Calculated properties

formula & space group & system & functional & result \\
\hline
In$_4$SeS & Pm & - & HSEsol & electronic density of states near the Fermi level (within about 0.4 eV) 0.203 states/eV per atom; ΔH$_{mix}$ relative to In$_2$Se (Cmcm) and In$_2$S (Cmcm) 5.654 meV per atom \\
TiMoGe$_4$ & C2/m & zirconium-for-titanium substitution, 1 in 6 & PBEsol & electronic density of states near the Fermi level (within about 0.4 eV) 0.378 states/eV per atom \\
Ca8Ga2Si & C2/m & - & r2SCAN & electronic density of states near the Fermi level (within about 0.4 eV) 0.523 states/eV per atom \\
Ti$_{13}$Si$_3$ & Pmm2 & - & r2SCAN+rVV10 & electronic density of states near the Fermi level (within about 0.4 eV) 0.949 states/eV per atom \\
Sc$_2$VIr$_5$B$_2$ & P4/mbm & manganese-for-iridium substitution (4-fold site), 1 in 20 & r2SCAN+rVV10 & electronic density of states near the Fermi level (within about 0.4 eV) 0.321 states/eV per atom; spin polarization around the Fermi energy 52.34 %; largest single-site spin moment (m$_{max}$) 1.105 μ_B \\
Mo$_4$Cr$_3$ & P6/mmm & neutral vacant molybdenum site (14-fold site), 28-atom cell & r2SCAN+rVV10 & electronic density of states near the Fermi level (within about 0.4 eV) 0.904 states/eV per atom \\
Ti$_8$C$_4$N$_3$O & R-3m & neutral vacant titanium site (next to 3 C and 3 N), 32-atom cell & HSE06 & electronic density of states near the Fermi level (within about 0.4 eV) 0.221 states/eV per atom \\
Pt$_8$Al$_{21}$ & I4$_1$/a & cobalt-for-platinum substitution (10-fold site), 1 in 16 & r2SCAN & electronic density of states near the Fermi level (within about 0.4 eV) 0.199 states/eV per atom \\
V$_6$Ge$_2$P & P31m & neutral vacant vanadium site (14-fold site), 27-atom cell & rev-vdW-DF2 & electronic density of states near the Fermi level (within about 0.4 eV) 0.808 states/eV per atom \\
Mg$_2$AuAg & Fm-3m & - & r2SCAN+D3(BJ) & electronic density of states near the Fermi level (within about 0.4 eV) 0.255 states/eV per atom \\
MgCu$_2$O$_4$ & Imma & - & r2SCAN & electronic density of states near the Fermi level (within about 0.4 eV) 0.526 states/eV per atom; spin polarization around the Fermi energy -50.31 %; largest single-site spin moment (m$_{max}$) 0.583 μ_B \\
B8 AlAs & - & silicon-for-arsenic substitution, 1 in 36 & r2SCAN+SOC & electronic density of states near the Fermi level (within about 0.4 eV) 0.210 states/eV per atom \\
HfVPd3Te10 & #1 & neutral tellurium-site vacancy (site 9 of 10), 30 atoms per supercell & LDA & electronic density of states near the Fermi level (within about 0.4 eV) 0.527 states/eV per atom; spin polarization around the Fermi energy 12.20 %; net spin magnetic moment per cell 1.119 μ_B; largest single-site spin moment (m$_{max}$) 0.704 μ_B \\
Ti$_4$Ni$_2$P$_3$ & Amm2 & - & HSEsol & electronic density of states near the Fermi level (within about 0.4 eV) 0.367 states/eV per atom \\
La6Sn2Te3S & P-1 & - & r2SCAN & electronic density of states near the Fermi level (within about 0.4 eV) 0.410 states/eV per atom \\
ZrTa$_2$Si$_2$ & P4/mbm & tungsten-for-zirconium substitution, 1 in 6 & HISS & electronic density of states near the Fermi level (within about 0.4 eV) 0.307 states/eV per atom \\